Calculated properties

At the HSE06 hybrid DFT level, a Zr atom (bonded to 6 O at 2.02 to 2.27 Å; 4.2 Å from the defect's centre; 4.9 Å into the amorphous ZrO2 from the interface) at interstitial H (charge +1; 2.4 Å into the amorphous ZrO2 from the interface) in a stack of amorphous ZrO2 on amorphous Al2O3 (remark: one small model of the interface) shows a Zr IAO charge (ground state) of 1.59 e.

At the HSE06 hybrid DFT level, a Zr atom (bonded to 6 O at 2.03 to 2.63 Å; 4.4 Å from the defect's centre; 6.0 Å into the amorphous Hf0.5Zr0.5O2 from the interface) at interstitial H (charge +1; 4.6 Å into the amorphous Hf0.5Zr0.5O2 from the interface) in a stack of a-Hf0.5Zr0.5O2/a-SiO2 stack (remark: one small model of the interface) shows a Zr IAO charge (ground state) of 1.64 e.

According to HSE06 hybrid DFT, a Zr atom (bonded to 6 O at 1.95 to 2.46 Å and 1 H at 1.98 Å; bonded to the added H; 1.4 Å into the amorphous ZrO2 from the interface) at interstitial H (charge -1; 3.1 Å into the amorphous ZrO2 from the interface) in a stack of amorphous ZrO2 on amorphous SiO2 (remark: one small model of the interface) has a Zr IAO charge (ground state) of 1.55 e.